Formula	Space group	System	Method	Remark	Result
amorphous Sc2O3 on GaAs	-	-	DFT-r2SCAN	a learned potential made the glass; this method failed its lab check	insulator density 3.718 g/cm³; insulator's optical permittivity 4.258
La₂IrSn₄	Amm2	-	DFT-r2SCAN	-	field gradient Vzz (Ir) -4.32 ×10²¹ V/m²; field gradient's asymmetry (Ir) 0.52; quadrupole coupling size (Ir) 85.2 MHz; highest NQR line (Ir) 44.5 MHz
Y3Rh9Sn3Si2	P-62m	-	r²SCAN + SOC	The undoped crystal's own electrons and holes change the coefficient by 10 μV/K or more up to 10²¹ per cm³ at 300 K, up to 10²¹ at 600 K and up to 10²¹ at 900 K, and the second set's often at heavier doping and lower temperature too. Those values, of which some even have their sign reversed, hang on the overlap, and on giving electrons and holes the same relaxation time. HSE06 gives these bands no gap	undoped Seebeck coefficient (a, 300 K) -9 μV/K; undoped Seebeck coefficient (a, 600 K) -15 μV/K
m-HfO₂	-	Nb_Hf-Oᵢ pair	PBE0	the host may rearrange around Nb_Hf–O_i(-3)	transition level above valence band (-2/-3) 5.18 eV
RhSbSe	P213	Se vacancy	DFT-HSE06	-	transition level above valence band (+2/+1) 0.29 eV; transition level below conduction band (+2/+1) 0.90 eV; transition level above valence band (+1/0) 0.36 eV; transition level below conduction band (+1/0) 0.83 eV
Cr₃Ni₁₂Al	P4/mmm	-	r²SCAN + SOC	-	magnetic anisotropy constant 0.093 MJ/m³; magnetic anisotropy energy 0.034 meV per magnetic atom; magnetic anisotropy field 0.62 T; magnetic hardness parameter 0.91; bound on the energy product 28 kJ/m³
Na₄NiRhO₆	C2	-	DFT-r2SCAN	-	mean field temperature 181 K; magnon bandwidth 94 meV; exchange stiffness 0.19 pJ/m
Co₂Mn₃O₈	Pmn2₁	-	DFT-r2SCAN	-	Curie temperature 221 K; mean field temperature 334 K; magnon bandwidth 76 meV; spin wave stiffness 344 meV Å²; exchange stiffness 3.1 pJ/m
Rh₂Pt₉Cu	P4/mmm	-	r²SCAN + SOC	-	orbital moments (spins along c, Rh) -0.005 μB; orbital moments (spins along [110], Rh) 0.017 μB
SrSO₄	P2₁/c	at 600 K	DFT-r2SCAN	-	lattice thermal conductivity within one 100 nm grain (a) 1.4 W/(m K); lattice thermal conductivity within one 100 nm grain (b) 1.1 W/(m K)
Ag₃Au₂Sn	Fddd	197Au Mössbauer spectrum	DFT-r2SCAN	-	quadrupole splitting (Au) 0.43 mm/s; field gradient Vzz (Au) 3.77 ×10²¹ V/m²; field gradient's asymmetry (Au) 0.73
CoRhIrPt	P4mm	-	DFT-r2SCAN	-	quadrupole coupling size (Ir) 62.4 MHz; highest NQR line (Ir) 31.2 MHz; field gradient Vzz (Pt) 5.23 ×10²¹ V/m²; field gradient's asymmetry (Pt) 0.00